the reaction Ni(dmap)2(g) + Si2H6(g) → NiSi2(s) + CH3N(CH3)CH2C(CH3)O(g) + CH3CHCH2(g) + CH3NCH2(g) + 3 H2(g) + H2O(g) (dmap: 1-dimethylamino-2-propoxide) was studied in CCSD(T) with measured sublimation enthalpies and rev-vdW-DF2's formation energy of the solid, where its reaction enthalpy ΔH at T = 298 K equals 0.03 eV. Mo(C6H6)2(g) + 4 SiHCl3(g) → MoSi2(s) + 2 C6H6(g) + 2 SiCl4(g) + 4 HCl(g) was studied in ωB97M-V with measured sublimation enthalpies and rev-vdW-DF2's formation energy of the solid (remark: this method missed its lab check), where its reaction enthalpy ΔH at T = 298 K equals -0.52 eV. Within CCSD(T) with measured sublimation enthalpies and rev-vdW-DF2's formation energy of the solid, the reaction Ir(C2H4)2Cp(g) + AlCl3(g) + 2 H2(g) → IrAl(s) + CpH(g) + 2 C2H4(g) + 3 HCl(g) is found to have a reaction enthalpy ΔH at T = 298 K of 1.56 eV. the reaction TiBr4(gas) + 2 Si2H6(gas) ⟶ TiSi2(solid) + 2 SiBr2(gas) + 6 H2(gas) was studied in CCSD(T) with measured sublimation enthalpies and rev-vdW-DF2's formation energy of the solid, where its reaction enthalpy ΔH at T = 298 K equals 1.76 eV. Within CCSD(T) with measured sublimation enthalpies, the reaction Rh(C2H4)2(acac)(g) + 3/4 CH3OH(g) → Rh(s) + 2 C2H4(g) + 3/2 C2H2(g) + 11/4 CO(g) + 7/2 H2(g) (acac: acetylacetonate) is found to have a reaction enthalpy ΔH at T = 298 K of 5.64 eV. Within ωB97M(2) with measured sublimation enthalpies, the reaction RuCp2(g) + 20 H2O(g) → Ru(s) + 10 CO2(g) + 25 H2(g) (remark: the same calculation in ωB97M-V missed its lab check) is found to have a reaction enthalpy ΔH at T = 298 K of 7.22 eV. Within ωB97M(2) with measured sublimation enthalpies and rev-vdW-DF2's formation energy of the solid, the reaction NbBr5(g) + 13/12 Si3H8(g) → NbSi2(s) + 5/4 SiBr4(g) + 13/3 H2(g), per NbBr5 consumed (remark: the same calculation in ωB97M-V missed its lab check) is found to have a reaction enthalpy ΔH at T = 298 K of -3.29 eV. the reaction Mo(N(CH3)2)4(g) + 7/4 CH3OH(g) → Mo(s) + HN(CH3)2(g) + 7/4 CO(g) + 3/2 N2(g) + 6 CH4(g) was studied in CCSD(T) with measured sublimation enthalpies, where its reaction enthalpy ΔH at T = 298 K equals -4.56 eV. Within CCSD(T) with measured sublimation enthalpies and rev-vdW-DF2's formation energy of the solid, the reaction 5/2 [AlCl3]2(g) + TiF4(g) + 13/2 H2(g) → Al3Ti(s) + 2 AlClF2(g) + 13 HCl(g) is found to have a reaction enthalpy ΔH at T = 298 K of 15.08 eV. Within ωB97M-V with measured sublimation enthalpies, the reaction IrCl(CO)3(g) + Al(CH3)3(g) + 1/2 H2(g) → Ir(s) + Al(CH3)2Cl(g) + 3 CO(g) + CH4(g) (remark: this method missed its lab check) is found to have a reaction enthalpy ΔH at T = 298 K of -0.75 eV. the reaction Co(iPr-amd)2(g) + Al(CH3)3(g) → CoAl(s) + 2 CH3CN(g) + 13/2 C2H4(g) + 2 HCN(g) + 9/2 H2(g) (iPr-amd: N,N'-diisopropylacetamidinate) was studied in ωB97M(2) with measured sublimation enthalpies and rev-vdW-DF2's formation energy of the solid (remark: the same calculation in ωB97M-V missed its lab check), where its reaction enthalpy ΔH at T = 298 K equals 9.10 eV. the reaction ScCp2Cl(g) + 2 [AlCl3]2(g) + 7 H2(g) → Al3Sc(s) + AlCl(g) + 2 CpH(g) + 12 HCl(g) was studied in ωB97M-V with measured sublimation enthalpies and rev-vdW-DF2's formation energy of the solid (remark: this method missed its lab check), where its reaction enthalpy ΔH at T = 298 K equals 18.08 eV. Within ωB97M-V with measured sublimation enthalpies and rev-vdW-DF2's formation energy of the solid, the reaction Pt(CH3)3Cp(g) + SiH3CH3(g) → PtSi(s) + CpH(g) + 2 C2H4(g) + 3 H2(g) (remark: this method missed its lab check) is found to have a reaction enthalpy ΔH at T = 298 K of -1.07 eV. the reaction 3/2 [RhCl(CO)2]2(g) + 11/2 SiH4(g) → Rh3Si4(s) + 3/2 SiCl2(g) + 6 CO(g) + 11 H2(g) was studied in ωB97M(2) with measured sublimation enthalpies and rev-vdW-DF2's formation energy of the solid (remark: the same calculation in ωB97M-V missed its lab check), where its reaction enthalpy ΔH at T = 298 K equals -2.38 eV. the reaction Ta(N(CH3)2)5(g) + 4 SiH2I2(g) → TaSi2(s) + 2 SiI4(g) + 5 HCN(g) + 13/2 H2(g) + 5 CH4(g) was studied in ωB97M-V with measured sublimation enthalpies and rev-vdW-DF2's formation energy of the solid (remark: this method missed its lab check), where its reaction enthalpy ΔH at T = 298 K equals 3.72 eV. the reaction Rh(C2H4)2Cp(g) + 2 Al(C2H5)3(g) → RhAl(s) + Al(C2H5)2Cp(g) + 5 C2H4(g) + C2H6(g) + H2(g) was studied in ωB97M-V with measured sublimation enthalpies and rev-vdW-DF2's formation energy of the solid (remark: this method missed its lab check), where its reaction enthalpy ΔH at T = 298 K equals -0.92 eV.